Calculated properties

crystal & case & functional & remark & ¹¹⁵In nuclear quadrupole coupling constant (C_Q) [MHz] \\
\hline
low-density a-InGaZnO4 model with ρ = 5.24 g·cm⁻³ & In atom (bonded to 4 O; 2.72 Å from the defect) at an O vacancy holding two H (charge 0; as two H on metals; the missing O was bonded to 1 In, 1 Ga and 1 Zn; nearest metals Ga at 1.7 Å, Zn at 1.8 Å, In at 2.7 Å, Zn at 2.8 Å and In at 3.5 Å) & LAK on r²SCAN geometries & such values missed their lab check, which had only other elements; a learned potential made the glass & 490 \\
amorphous indium-gallium oxide (1:2 In:Ga) & In atom (bonded to 6 O at 2.07 to 2.53 Å), pristine, quenched model 1 & HSE06 on r²SCAN geometries & such values missed their lab check, which had only other elements; a learned potential made the glass & 255 \\